crystal & case & functional & remark & sum of the lowest formation energy and the long-range migration barrier, charge +2 [eV] \\
\hline
vacant O site in amorphous Ga–Zn oxide (Ga:Zn = 1:2) & model 4 (156 atoms/cell), Fermi level at E$_C$, reservoir ½O$_2$ & HISS & a learned potential made the glass; not checked against measurements; the highest saddle's energy is only estimated & 5.87 \\